Simulation summary

crystal & case & functional & remark & reactant adsorption energy (negative if bound) [eV] & ΔE$_{rxn}$ from isolated reactants to product [eV] & E(product) − E(separated reactants) at the best site found [eV] \\
\hline
α-quartz SiO$_2$(0001) (bare, siloxane-bridged surface, no silanols) & etch step (*O)3SiF + HF(g) → (*O)2SiF2 + *OH (HF breaking the Si-O back bond; once the site has reacted with 1 HF), lateral cell size: 1.44 nm² & HSE06-D3(BJ)//r²SCAN+rVV10 & not checked against measurements & -0.28 & 0.27 & -0.30 \\